DFT results

Li2TaNbS6 (R3); GGA-PBE (remark: doubtful); total (electronic + ionic) dielectric constant 78.2
rhombohedral H2HfTeO6 (R-3); GGA-PBE; mean atomic volume 9.3 A^3/atom
orthorhombic NbSe2F (P212121); r²SCAN (remark: doubtful: it includes the strain energy of another functional's geometry); relative total energy (Amm2 phase taken as zero) -62.80 meV atom⁻¹
BaSrHf2O6 (Fm-3m), on the lattice of BaSrTi2O6; PW91; calculated bandgap 3.85 eV
orthorhombic Mg6SeTe5 (Cmmm), (001) in-plane biaxial strain of +2.4%; DFT-LDA; E(ε) − E(0) 9.499 meV atom⁻¹; mean in-plane normal stress in the tension-positive convention 2.377 GPa
monoclinic Ge2OF2 (C2/m); HSE06@PBE; calculated bandgap 4.08 eV
rhombohedral Nb4ZrN5 (R-3m); GGA-PBE (remark: doubtful: it includes the strain energy of another functional's geometry); ΔEf -1.33 eV atom⁻¹
FeCo2Si (Fm-3m), +1% biaxial strain in the (001) plane; MACE-MPA-0 (machine-learned potential); E(ε) − E(0) 1.196 meV atom⁻¹; mean in-plane normal stress in the tension-positive convention 1.812 GPa
orthorhombic VWTi2O8 (Pmmm); SevenNet-l3i5 (machine-learned potential) (remark: doubtful: it relaxed to a cell whose proportions differ from the given one's by over 8%); mean atomic volume 11.1 A^3/atom
Sc2GaAlO6 (R3); GGA-PBEsol; calculated bandgap 4.29 eV
ordered VS0.5Se1.5, isolated sheet; GGA-PBE; maximum spin magnetic moment on a single atom 0.857 μB
ZrNBr, isolated sheet, biaxially strained in plane by +2%; optB88-vdW; wavenumber of the lowest-lying optical phonon at the Brillouin zone centre (negative if imaginary) 43.81 cm^-1
hexagonal TiSn (P-6m2); GGA-PBE; mean atomic volume 29.3 A^3/atom
trigonal LiNbO3, initial symmetry: Cc (No. 9); MACE-MPA-0 (machine-learned potential); relative total energy (R-3 phase taken as zero) -14.57 meV atom⁻¹
monoclinic NbSb2 (C2/m); SCAN (remark: doubtful); average DOS within approximately ±0.2 eV of the Fermi level 0.147 states/eV per atom
MnP-type CrAs; GGA-PBE; magnetic moment 0.00 μB per atom [experiment: CrAs (zincblende, F-43m): saturation moment per atom = 1.5 μB (film, 300 K, epitaxial on GaAs(001), field in plane, SQUID magnetometry)]